First-principles data

Within CHGNet 0.3.0 (machine-learned potential), MgMnF4 (space group P4/mmm) is found to have a largest normal-mode wavenumber at the simulation cell's Brillouin-zone center of 422.6 1/cm. Within PET-OMAD-S (machine-learned potential), Sn3STe2 (space group P3m1) (P3m1 order with 17% unlike pairs) is found to have a largest normal-mode wavenumber at the simulation cell's Brillouin-zone center of 196.7 1/cm and a total energy minus that of the P-3m1 configuration in which 33% of pairs are unlike of 0.855 meV atom⁻¹. NaVO2 (space group C2/m) was studied in MACE-MPA-0 (machine-learned potential), where its largest normal-mode wavenumber at the simulation cell's Brillouin-zone center equals 548.0 1/cm. Within GGA-PBE, rhombohedral Bi (space group R-3m) is found to have a largest normal-mode wavenumber at the simulation cell's Brillouin-zone center of 100.6 1/cm. Within GGA-PBE, rhombohedral antimony is found to have a largest normal-mode wavenumber at the simulation cell's Brillouin-zone center of 146.5 1/cm. Within SevenNet-l3i5 (machine-learned potential), SnHfSrBaO6 (space group P4_2/m) is found to have a largest normal-mode wavenumber at the simulation cell's Brillouin-zone center of 774.0 1/cm and a configurational energy (I-4 ordering taken as zero) of 0.886 meV atom⁻¹. magnesium oxide (space group P4/mmm) was studied in rev-vdW-DF2, where its largest normal-mode wavenumber at the simulation cell's Brillouin-zone center equals 649.9 1/cm. silver ferrite (space group Cmcm) (+1% uniaxial strain along [100]) was studied in PET-OMat-S (machine-learned potential), where its largest normal-mode wavenumber at the simulation cell's Brillouin-zone center equals 629.2 1/cm, its strain energy Es equals 0.659 meV atom⁻¹ and its uniaxial stress (tension positive) equals 1.633 GPa. Within GGA-PBEsol, cubic scandium nitride is found to have a largest normal-mode wavenumber at the simulation cell's Brillouin-zone center of 534.6 1/cm. MnSrF4 (space group I4/mcm) was studied in GGA-PBE, where its largest normal-mode wavenumber at the simulation cell's Brillouin-zone center equals 417.0 1/cm and its maximum spin magnetic moment on a single atom equals 4.108 μ_B. Pb4SSeTe2 (space group C2) was studied in PET-OMat-S (machine-learned potential), where its largest normal-mode wavenumber at the simulation cell's Brillouin-zone center equals 177.1 1/cm and its configurational energy (Pmm2 ordering taken as zero) equals 5.171 meV atom⁻¹. Sb2AlP3 (space group Cm) was studied in PET-OMat-S (machine-learned potential), where its largest normal-mode wavenumber at the simulation cell's Brillouin-zone center equals 294.8 1/cm. Mo3WN4 (space group Cmce) was studied in PET-MAD-S 1.6 (machine-learned potential) (remark: doubtful: the cells may differ in a second way, such as a distortion that only some of them made, so their differences needn't come from the stated change), where its largest normal-mode wavenumber at the simulation cell's Brillouin-zone center equals 606.5 1/cm and its configurational energy (P63mc ordering taken as zero) equals 22.88 meV atom⁻¹. Within MACE-MPA-0 (machine-learned potential), CuCdF4 (space group P4/mmm) (remark: not the ground state) is found to have a largest normal-mode wavenumber at the simulation cell's Brillouin-zone center of 401.2 1/cm. Within rigid-ion Morse (force field), rocksalt zinc oxide is found to have a largest normal-mode wavenumber at the simulation cell's Brillouin-zone center of 724.3 1/cm. SbNbO4 (space group Pnna) was studied in MACE-MPA-0 (machine-learned potential), where its largest normal-mode wavenumber at the simulation cell's Brillouin-zone center equals 873.9 1/cm.